{"formula": "gaseous LaH(tBu)2⁺", "case": "doublet, cation of: bis(tert-butyl)hydridolanthanum", "xc": "ωB97X-D3(BJ)", "La–H distance (center to ligand) [Å]": 2.086, "shortest La–C bond length (central atom to ligand) [Å]": 2.375, "longest La(center)–C(ligand) distance [Å]": 2.694, "θ(C–La–C) [deg]": 97, "minimum bond angle θ(C–La–H) [deg]": 100, "widest angle at lanthanum between La–C and La–H bonds [deg]": 115}